When Ga2AsP (1.1 µm, 1e15 cm⁻³ doping) is calculated with PBE bands matched to HSE06, with golden-rule ionisation and PBE phonon scattering in an energy-diffusion equation, the field at which holes ionise 10⁴ times per cm is 0.420 MV/cm. We ran PBE bands matched to HSE06, with golden-rule ionisation and PBE phonon scattering in an energy-diffusion equation on GeSi (1 µm, 1e15 cm⁻³ doping) and found that its field at which holes ionise 10⁴ times per cm is 0.285 MV/cm. We ran PBE bands matched to HSE06, with golden-rule ionisation and PBE phonon scattering in an energy-diffusion equation on doped InP (1e16 cm⁻³, 0.5 µm thick) and found that its field at which holes ionise 10⁴ times per cm is 0.392 MV/cm. We ran PBE bands matched to HSE06, with golden-rule ionisation and PBE phonon scattering in an energy-diffusion equation on AlAs (1.1 µm, 1e15 cm⁻³ doping) and found that its field at which holes ionise 10⁴ times per cm is 0.537 MV/cm. When 1.4 µm of Al3GaAs4, doped to 2e16 cm⁻³ is calculated with PBE bands matched to HSE06, with golden-rule ionisation and PBE phonon scattering in an energy-diffusion equation, the field at which holes ionise 10⁴ times per cm is 0.469 MV/cm. We ran PBE bands matched to HSE06, with golden-rule ionisation and PBE phonon scattering in an energy-diffusion equation on AlGaAs2 (1.22 µm, 1e15 cm⁻³ doping) and found that its field at which holes ionise 10⁴ times per cm is 0.412 MV/cm. We ran PBE bands matched to HSE06, with golden-rule ionisation and PBE phonon scattering in an energy-diffusion equation on GaAs (0.92 µm, 1e15 cm⁻³ doping) and found that its field at which holes ionise 10⁴ times per cm is 0.296 MV/cm.